Calculated properties

KAsSe2 (Cc) by MS2 => lattice constant a 7.819 Å, unit cell dimension b 10.883 Å, lattice parameter c 12.653 Å, β 107.32 degrees
potassium metasilicate (P2_1/c, monoclinic) by HSEsol => lattice constant a 6.216 Å, unit cell dimension b 12.709 Å, lattice parameter c 15.616 Å, β 107.19 degrees